Computed values

FeSi2O6 (C2/c), carriers: electrons
functional: HSE
remark: or more, without spin-orbit coupling
maximum eigenvalue of the electron effective mass tensor at the HSE06 level: 50 m₀